DFT results

Compound, Case, Theory, Remark, "ΔE_removal at the most favorable site found, with any ligands drawn from the surface [eV]"
"initially unmodified, bare monoclinic HfO2(-111) in which 6.9 O per square nanometre have each given way to 2 F", "removal of one surface atom as HfF4(g), 1.31 nm² supercell", RPBE//r2SCAN+rVV10, not checked against measurements; an upper bound, 1.85
"partially Cl-substituted Si(110):H (one H per top Si atom, 2.4 H nm⁻² exchanged for Cl)", "removal of one surface atom as SiCl(g), 1.25 nm² supercell", r2SCAN+rVV10, not checked against measurements; an upper bound, 5.72
"fluorinated MgO(111), with 13.1 bridging F per nm², after replacing 1.1 O per nm² by 2 F each", "removal of one surface atom as MgF2(g), 0.92 nm² cell", r2SCAN+rVV10, "not checked against measurements; a rebuilt layer, which a real surface needn't reach; an upper bound", 4.40
clean Ru(0001) surface after uptake of 4.0 S atoms/nm², "removal of one surface atom as Ru(g), 0.76 nm² supercell", r2SCAN+rVV10, not checked against measurements; an upper bound, 8.86
"clean C(100)-(2×1) surface of diamond, with symmetric dimers, after uptake of 19.8 H atoms/nm²", "removal of one surface atom as CH2(g), 1.01 nm² supercell", r2SCAN+rVV10, "not checked against measurements; a rebuilt layer, which a real surface needn't reach; an upper bound; r2SCAN+rVV10's magnetism here may be an artefact", 5.94
initially clean bixbyite In2O3(111) with 2.3 adsorbed H atoms per nm², "removal of one surface atom as H2O(g), 1.78 nm² supercell", HSE06//r2SCAN+rVV10, "not checked against measurements; an upper bound; electrons probably enter the slab's conduction band, so it's sensitive to the cell and method; its electronic state is in doubt", 1.27
"Cl-adsorbed cubic TaN(100) (θ = 5.2 Cl/nm², initially adsorbate-free surface)", "removal of one surface atom as TaCl(g), 0.77 nm² supercell", RPBE//r2SCAN+rVV10, not checked against measurements; an upper bound; r2SCAN+rVV10's magnetism here may be an artefact; the starting surface has a lower form, 6.79
initially clean TiN(100) after adsorption of 16.8 H atoms per nm², "removal of one surface atom as NH3(g), 0.71 nm² supercell", rev-vdW-DF2//r2SCAN+rVV10, "not checked against measurements; a rebuilt layer, which a real surface needn't reach; an upper bound", 1.39
"4H-SiC(0001), with one OH on each top Si atom, after replacing 12.2 OH per nm² by F", "removal of one surface atom as CF4(g), 0.98 nm² cell", rev-vdW-DF2//r2SCAN+rVV10, "not checked against measurements; a rebuilt layer, which a real surface needn't reach; an upper bound; on the hexagonally stacked one of this polytype's two terraces; the starting surface has a lower form", 14.21
"SiO2(0001) (α-quartz, initially bare, Si-O-Si terminated) after O → 2 F substitution at 3.5 sites/nm²", "removal of one surface atom as SiF4(g), 1.44 nm² supercell", HSE06//r2SCAN+rVV10, "not checked against measurements; a rebuilt layer, which a real surface needn't reach; an upper bound", 7.20
"initially bare monoclinic ZrO2(-111), after replacing 3.0 O per nm² by 2 Br each", "removal of one surface atom as ZrBr4(g), 1.33 nm² cell", HSE06//r2SCAN+rVV10, not checked against measurements; an upper bound, 4.09
"HCl/β-Ga2O3(010) (reconstructed, initially bare, HCl coverage 5.1 nm⁻²)", "removal of one surface atom as GaCl3(g), 1.37 nm² supercell", HSE06//r2SCAN+rVV10, "not checked against measurements; a rebuilt layer, which a real surface needn't reach; an upper bound", 2.98
restructured amorphous InGaZnO4 surface bearing OH groups following uptake of 1.7 HF per nm², "removal of one surface atom as H2O(g), 1.16 nm² supercell", RPBE//r2SCAN+rVV10, "not checked against measurements; a rebuilt layer, which a real surface needn't reach; an upper bound; one patch of a glass that a learned potential made", 1.62
"initially bare Ge(100), with buckled dimers (p(2×2)), after adsorbing 9.4 N per nm²", "removal of one surface atom as Ge(g), 1.28 nm² cell", rev-vdW-DF2//r2SCAN+rVV10, "not checked against measurements; a rebuilt layer, which a real surface needn't reach; an upper bound", 4.85
"initially bare Cu(111), after adsorbing 13.7 O per nm²", "removal of one surface atom as Cu(g), 0.66 nm² cell", rev-vdW-DF2//r2SCAN+rVV10, "not checked against measurements; a rebuilt layer, which a real surface needn't reach; an upper bound", 3.85
initially clean GaAs(110) after adsorption of 3.0 Cl atoms per nm², "removal of one surface atom as GaCl(g), 1.35 nm² supercell", rev-vdW-DF2//r2SCAN+rVV10, "not checked against measurements; a rebuilt layer, which a real surface needn't reach; an upper bound", 2.29
"initially bare Si0.5Ge0.5(100), with buckled dimers (p(2×2)), after adsorbing 3.3 F per nm²", "removal of one surface atom as GeF4(g), 1.23 nm² supercell", HSE06//r2SCAN+rVV10, not checked against measurements; an upper bound; one random arrangement of the alloy, 7.66
"1L MoS2, oxygen-for-sulfur substitution, 2.9 atoms/nm²", "removal of one surface atom as MoO3(g), 1.40 nm² supercell", HSE06//r2SCAN+rVV10, not checked against measurements; an upper bound, 11.85
clean Al(111) surface after uptake of 14.5 Br atoms/nm², "removal of one surface atom as AlBr3(g), 0.83 nm² supercell", r2SCAN+rVV10, "not checked against measurements; a rebuilt layer, which a real surface needn't reach; an upper bound", 0.26
restructured a-Al2O3 with F after substituting 2 F for each of 1.8 O atoms per nm², "removal of one surface atom as AlF3(g), 1.11 nm² supercell", RPBE//r2SCAN+rVV10, "not checked against measurements; a rebuilt layer, which a real surface needn't reach; an upper bound; one patch of a glass that a learned potential made", 1.74
initially clean InP(110) after adsorption of 2.7 Cl atoms per nm², "removal of one surface atom as InCl(g), 1.47 nm² supercell", r2SCAN+rVV10, "not checked against measurements; a rebuilt layer, which a real surface needn't reach; an upper bound", 2.60
"AlN(10-10), with one NH2 on each top Al and one H on each top N, after adsorbing 6.5 HCl per nm²", "removal of one surface atom as AlCl3(g), 0.93 nm² supercell", RPBE//r2SCAN+rVV10, not checked against measurements; an upper bound, 4.48
clean Ni(100) surface after uptake of 4.2 H atoms/nm², "removal of one surface atom as Ni(g), 0.96 nm² supercell", rev-vdW-DF2//r2SCAN+rVV10, "not checked against measurements; a rebuilt layer, which a real surface needn't reach; an upper bound; its electronic state is in doubt", 5.75
"fluorinated (110) surface of rutile SnO2 bearing 4.7 terminal and 4.7 bridging F atoms per nm², following uptake of 4.7 HF molecules per nm²", "removal of one surface atom as SnF4(g), 1.29 nm² supercell", HSE06//r2SCAN+rVV10, "not checked against measurements; a rebuilt layer, which a real surface needn't reach; an upper bound; sensitive to the slab's thickness", 0.99